DFT results

BaO6Ru2 in P-31m, No. 162 / DFT (r2SCAN) / magnetic moment 0.00 μB/atom
CeCrF6 in P312 / r2SCAN+U / volume 15.1 Å³/atom